{"formula": "LaPd4Zn2", "sg": "I4/mmm", "xc": "PET-OMat-S (machine-learned potential)", "remark": "without LO-TO splitting", "highest optical phonon frequency at Γ [cm^-1]": 192}
{"formula": "monoclinic SnGeSe2", "sg": "Cm", "xc": "SevenNet-0 (machine-learned potential)", "formation enthalpy [eV atom⁻¹]": -0.34}
{"formula": "cubic iron rhodium cobalt silicide FeRhCoSi", "sg": "F-43m", "case": "uniaxial strain ∥ [001]: -1%", "xc": "DFT (PBEsol)", "V/N [A^3/atom]": 11.8}
{"formula": "orthorhombic hafnium niobium tantalum germanide HfNbTa2Ge2", "sg": "Cmcm", "case": "P = 2.5 GPa", "xc": "PET-MAD-S 1.6 (machine-learned potential)", "lowest zone-center optical phonon frequency (negative if imaginary) [cm^-1]": -57.27}